| compound | symmetry | method | total magnetic moment per atom [Bohr magnetons per atom] |
|---|---|---|---|
| orthorhombic LiCrGeO₄ | #74 | r2SCAN+U+rVV10 | 0.00 |
| orthorhombic Y₆Cu₂Ag | #71 | r2SCAN+rVV10 | 0.00 |
| WMoO4 | Cmmm | r2SCAN+U | 0.67 |
| rhombohedral CsSbTe₂ | #166 | r2SCAN+rVV10 | 0.00 |